First-principles data

## amorphous In-Ga-Zn-O (In:Ga:Zn = 2:3:1), O atom (bonded to 2 In and 2 Ga; 2.94 Å from the defect) at an O vacancy (charge +2; the missing O was bonded to 2 In and 2 Ga; nearest metals Ga at 2.2 Å, In at 2.4 Å, In at 2.5 Å, Ga at 3.0 Å and Ga at 3.3 Å)
HSE06 on r2SCAN geometries results
remark: such values missed their lab check; a learned potential made the glass
oxygen-17 quadrupolar coupling C_Q: -1.90 MHz

## am-In2O3, O atom (bonded to 4 In; 2.70 Å from the defect) at an O vacancy (charge 0; the missing O was bonded to 4 In; nearest metals In at 1.9 Å, In at 2.0 Å, In at 2.4 Å, In at 2.5 Å and In at 3.6 Å)
LAK on r2SCAN geometries results
remark: such values missed their lab check; a learned potential made the glass; it may ionize in a larger cell
oxygen-17 quadrupolar coupling C_Q: -1.94 MHz

## amorphous In-Ga-Zn-O (In:Ga:Zn = 2:1:3), O atom (bonded to 1 In and 3 Zn; 3.86 Å from the defect) at an O vacancy (charge 0; the missing O was bonded to 1 In and 2 Zn; nearest metals Zn at 1.2 Å, In at 1.8 Å, Zn at 2.5 Å, Zn at 3.3 Å and Zn at 3.3 Å)
r²SCAN results
remark: such values missed their lab check; a learned potential made the glass
oxygen-17 quadrupolar coupling C_Q: -2.92 MHz
EFG asymmetry parameter η: 0.76

## amorphous In-Zn oxide (In:Zn = 2:1), O atom (neighbours Zn at 1.87 Å (which has 4 O), Zn at 1.90 Å (4 O), Zn at 1.92 Å (4 O); 3.44 Å from the defect) at an O vacancy holding one H (charge -1; as H on metal; the missing O was bonded to 3 In; nearest metals In at 1.8 Å, In at 2.0 Å, In at 3.0 Å, In at 3.5 Å and Zn at 3.5 Å)
LAK on r2SCAN geometries results
remark: such values missed their lab check; a learned potential made the glass; it may ionize in a larger cell; metals trap two of the electrons, and in HSE06 such forms are almost never as stable as charge +1; includes a lasting rearrangement of the glass
oxygen-17 quadrupolar coupling C_Q: 4.11 MHz
EFG asymmetry parameter η: 0.66

## amorphous gallium zinc oxide with an atomic Ga:Zn ratio of 2:1, O atom (neighbours Ga at 1.90 Å (which has 4 O), Ga at 1.94 Å (4 O), Zn at 2.00 Å (4 O); 1.95 Å from the defect) at an O vacancy (charge +2; the missing O was bonded to 2 Ga and 1 Zn; nearest metals Zn at 1.8 Å, Ga at 2.1 Å, Ga at 2.6 Å, Zn at 3.0 Å and Ga at 3.3 Å)
r²SCAN results
remark: such values missed their lab check; a learned potential made the glass
oxygen-17 quadrupolar coupling C_Q: 5.13 MHz
EFG asymmetry parameter η: 0.77

## amorphous In-Ga-Zn-O (In:Ga:Zn = 3:2:1), O atom (of a hydroxyl; neighbours Ga at 2.07 Å (which has 4 O), In at 2.20 Å (6 O), In at 2.26 Å (7 O); H at 0.979 Å; 0.98 Å from the defect) at interstitial H (charge -1; as a hydroxyl; nearest metals Ga at 2.6 Å, Ga at 2.6 Å, In at 2.6 Å, Ga at 2.6 Å and In at 2.7 Å)
HSE06 on r2SCAN geometries results
remark: such values missed their lab check; a learned potential made the glass; it may ionize in a larger cell; metals trap two of the electrons, and in HSE06 such forms are almost never as stable as charge +1
oxygen-17 quadrupolar coupling C_Q: -5.71 MHz
EFG asymmetry parameter η: 0.59

## amorphous In-Ga-Zn-O (In:Ga:Zn = 1:2:1), O atom (bonded to 3 In and 1 Ga; 2.78 Å from the defect) at an O vacancy with two H 2.2 and 4.7 Å away (charge +2; as one H on metal and a hydroxyl; the missing O was bonded to 2 In, 1 Ga and 1 Zn; the metals nearest to the vacant site are Zn at 2.0 Å, Ga at 2.1 Å, In at 2.5 Å, In at 2.9 Å and Ga at 3.2 Å)
r²SCAN results
remark: such values missed their lab check; a learned potential made the glass
oxygen-17 quadrupolar coupling C_Q: 1.90 MHz
EFG asymmetry parameter η: 0.86

## amorphous In-Ga-Zn-O (In:Ga:Zn = 10:1:1), O atom (bonded to 4 In at 2.11 to 2.17 Å), melt-quench model no. 7, without defects
r²SCAN results
remark: such values missed their lab check; a learned potential made the glass
oxygen-17 quadrupolar coupling C_Q: -1.19 MHz
EFG asymmetry parameter η: 0.86

## amorphous indium zinc oxide with an atomic In:Zn ratio of 5:1, O atom (bonded to 4 In at 2.14 to 2.29 Å), melt-quench model no. 7, without defects
r²SCAN results
remark: such values missed their lab check; a learned potential made the glass
oxygen-17 quadrupolar coupling C_Q: -1.08 MHz
EFG asymmetry parameter η: 0.72

## amorphous gallium zinc oxide with an atomic Ga:Zn ratio of 1:5, O atom (bonded to 1 Ga and 3 Zn; 3.87 Å from the defect) at an O vacancy holding one H (charge +1; as H on metal; the missing O was bonded to 1 Ga and 3 Zn; nearest metals Zn at 1.9 Å, Ga at 2.0 Å, Zn at 2.0 Å, Zn at 2.4 Å and Zn at 3.1 Å)
LAK on r2SCAN geometries results
remark: such values missed their lab check; a learned potential made the glass
oxygen-17 quadrupolar coupling C_Q: 2.74 MHz

## amorphous In-Ga-Zn oxide (In:Ga:Zn = 1:1:2), O atom (bonded to 1 In and 2 Zn; to 2 In and 2 Zn without the defect; 3.50 Å from the defect) at an O vacancy (charge +2; the missing O was bonded to 1 Ga and 3 Zn; nearest metals Zn at 2.1 Å, Zn at 2.3 Å, Ga at 2.9 Å, Zn at 2.9 Å and Zn at 3.4 Å)
r²SCAN results
remark: such values missed their lab check; a learned potential made the glass
oxygen-17 quadrupolar coupling C_Q: 2.87 MHz
EFG asymmetry parameter η: 0.33

## amorphous gallium zinc oxide with an atomic Ga:Zn ratio of 5:1, O atom (bonded to 2 Ga and 1 Zn; 3.46 Å from the defect) at interstitial H (charge -1; as H on metal; nearest metals Ga at 1.6 Å, Ga at 1.7 Å, Ga at 2.8 Å, Ga at 3.0 Å and Ga at 3.1 Å)
r²SCAN results
remark: such values missed their lab check; a learned potential made the glass; usually not the lowest form at this charge
oxygen-17 quadrupolar coupling C_Q: 5.83 MHz
EFG asymmetry parameter η: 0.34